DFT results

A Nb atom occupying a Ti lattice site in ilmenite-type ZnTiO3 [#148] was studied in the study of a defect in HSE06 (with r2SCAN's lattice and size correction), where its donor level below the CBM (HSE06) equals 0.83 eV, its acceptor transition level of the defect above the valence band maximum (HSE06) equals 4.35 eV and its HSE06-calculated depth ΔE of the deepest defect level from the closer of Ec and Ev equals 0.83 eV.
NaCu3O2 [Ibam] was studied in r2SCAN+U, where its average volume per atom equals 13 Å³ per atom.
Bi2In2Se5 [#164] was studied in r2SCAN+rVV10, where its enthalpy of formation equals -0.5 eV per atom.
When Zr2Al3C4 (P63mc) is measured, the shear modulus is 152 GPa (ceramic) and the Young's modulus is 362 GPa (ceramic). Zr2Al3C4 [P63/mmc] was studied in r2SCAN+rVV10, where its shear modulus G equals 164 GPa and its modulus of elasticity in tension equals 388 GPa.
Within RPBE, a (001) slab of Zr2Cd3 [#139] is found to have a RPBE-calculated hydrogen adsorption energy ΔE_H* of 0.31 eV, a RPBE Ead(OH) of 0.18 eV and a RPBE ΔΔE_ads (H − OH) of 0.13 eV.
K4BaNb5O15 [#12] was studied in r2SCAN, where its calculated band gap Eg equals 0.0 eV.
A (21-1) slab of Zr5N2 [#15] was studied in r2SCAN+rVV10, where its surface energy equals 2.3 J/m^2.
A (010) slab of AgMg3Al4(HPO4)4(PO4)4·8H2O [#1] was studied in r2SCAN (remark: may be polar), where its surface energy equals 0.7 J/m^2.
A (100) slab of cubic ZrP was studied in r2SCAN+rVV10, where its surface energy equals 1.0 J/m^2.
Within r2SCAN+rVV10, ZrTeS [#11] is found to have an average volume per atom of 28 Å³ per atom.
Within r2SCAN+U, a Cl interstitial in Ca2Nd2FeNb3O14 [#13] (remark: 4f moments left out) is found to have a volume change on inserting one Cl atom of 22.0 Å3 and a net cell magnetic moment change ΔM for one added Cl atom of 1 Bohr magnetons.
Within HSE06 with spin-orbit coupling where it matters, at 300 K, DyCuOSe [P4/nmm] (remark: without spin-orbit coupling) is found to have a HSE06 density-of-states hole mass mdh of 2.23 m_0.